Calculations on Ir self-diffusion along the Σ5 (210)[001] symmetrical tilt grain boundary in face-centred cubic Ir with DFT (PBEsol) (remark: the same calculation in r2SCAN missed its lab check) yield a VFE of Ir of 1.46 eV and an Ir self-interstitial formation energy of 2.02 eV.
With PBEsol ΔSCF on r2SCAN+rVV10 geometries, we obtain for a surface O atom (bonded to 2 Hf, and to Al of the adsorbate; 0.2 Å below the adsorbate-free surface's top heavy atom) beside the adsorbed product of the step O-H* + AlMe2Cl → O-AlMeCl* + CH4 on hydroxyl-covered monoclinic HfO<sub>2</sub>(001) with a bridging OH density of 7.6 × 10¹⁴ cm⁻² (surface coverage 0.95 nm⁻²) (remark: its lab check passed, but had no case like this; the product may have lower forms) an E<sub>B</sub>(O 1s) (adsorbate-free surface E<sub>vac</sub> = 0, calibrated to one experimental line) of 535.78 eV and a XPS chemical shift of O 1s from the substrate component of 0.38 eV.
With RPBE//r2SCAN+rVV10, we obtain for the reaction F(g) → F(surface) on Pd(111) + 1.3 F/nm² (adsorbed on the bare surface) (A = 0.79 nm² per surface cell) (remark: r2SCAN+rVV10 missed its lab check; its electronic state is in doubt; r2SCAN+rVV10's magnetism here may be an artefact) a mean reaction energy between zero coverage and this coverage of -2.74 eV.
With HSE06 ΔSCF on r2SCAN+rVV10 geometries, we obtain for a Cl atom (in BCl2; bonded to B, and to Zr of the surface; one of 2 alike) of the adsorbed product of the step O-H* + BCl3 → O-BCl2* + HCl on hydroxyl-covered monoclinic ZrO<sub>2</sub>(-111) with a bridging OH density of 4.5 × 10¹⁴ cm⁻² (surface coverage 0.75 nm⁻²) (remark: its lab check passed, but had no case like this; the product may have lower forms) an E<sub>B</sub>(Cl 2p3/2) (adsorbate-free surface E<sub>vac</sub> = 0, calibrated to one experimental line) of 203.66 eV.